DFT results

| Compound | System | Functional | Remark | log10(R_Mo(110)/R_Si₃N₄) for uptake at 150 °C | log10(R_Mo(110)/R_Si₃N₄) for uptake at 250 °C | log10(R_Mo(110)/R_Si₃N₄) for uptake at 350 °C |
|---|---|---|---|---|---|---|
| clean Mo(110) vs. a-Si₃N₄ bearing 4.3 NH₂/nm² and 4.3 NH/nm² | initial uptake of bis(acetylacetonato)dioxomolybdenum with no inhibitor, under 10 Pa of precursor | transition-state theory on optB88-vdW//r2SCAN+rVV10 (no better than guessing on published processes) | r2SCAN+rVV10 missed its lab check on sticking probabilities; first steps on ideal surfaces, not a film's selectivity; one patch of a glass that a learned potential made; the slab has a lower form; this approach missed its lab check on selectivity; uptake on Mo(110) may be too high; uptake on Si3N4 may be too low | 0.1 | 0.8 | 1.7 |